formula, system, method, remark, result
"HfO2(-111) (monoclinic, hydroxylated, 2.3 terminal OH nm⁻² + 2.3 bridging OH nm⁻²)", "O atom (bonded to C and Si, and to Hf of the surface; one of 2 alike) of intact adsorbed Si(nPr)(OMe)3, coverage = 0.76/nm2", HSE06 ΔSCF on r²SCAN+rVV10 geometries, not checked against measurements, core-level O 1s binding-energy shift (relative to O bonded to C and Si in gaseous Si(nPr)(OMe)3) -0.82 eV
amorphous In-Ga-Zn oxide (In:Ga:Zn = 5:1:3), "In atom (bonded to 5 O; 3.44 Å from the defect) at an O vacancy holding one H (charge +1; as H on metal; the missing O was bonded to 3 In and 1 Zn; nearest metals In at 2.0 Å, In at 2.2 Å, Zn at 2.2 Å, In at 2.7 Å and In at 3.5 Å)", DFT (r2SCAN), "such values missed their lab check, which had only other elements; a learned potential made the glass", quadrupole coupling C_Q of ¹¹⁵In -117 MHz; field-gradient asymmetry η 0.24
surface reaction NH3_ads → NH2_ads + H_ads on Ru(0001) with 9.8 × 10¹⁴ cm⁻² of preadsorbed CH, slab cell with a surface area of 1.02 nm², harmonic transition-state theory on RPBE//rev-vdW-DF2, "the barrier may be too high, as the path starts above the reactants' lowest state; any barrier to entering the layer is left out", "log10 of the reaction probability per collision from the gas (300 °C, if the layer doesn't block it) -10.9"
amorphous In-Ga-Zn-O (In:Ga:Zn = 3:2:1), "O atom (bonded to 2 In and 1 Ga; 3.44 Å from the defect) at interstitial H (charge -1; as H on metal; nearest metals Ga at 1.6 Å, In at 2.5 Å, In at 2.7 Å, Ga at 3.2 Å and Ga at 3.3 Å)", LAK on r²SCAN geometries, such values missed their lab check; a learned potential made the glass; usually not the lowest form at this charge; includes a lasting rearrangement of the glass, quadrupole coupling C_Q of ¹⁷O 4.98 MHz